At the rev-vdW-DF2 level, IrNdCl (space group R-3m) shows a volume of 25.5 Å³ per atom.
At the r2SCAN meta-GGA level, InMgPr (space group P-62m) shows a volume of 27.6 Å³ per atom.
According to r2SCAN meta-GGA, Cu9BaGe4 (space group I4/mcm) has a shear modulus of 60 GPa and a Young's modulus of 154 GPa.
At the r2SCAN meta-GGA level, ordered ZnSiAs1.5P0.5 (space group C2) shows an energy of formation of -0.31 eV per atom.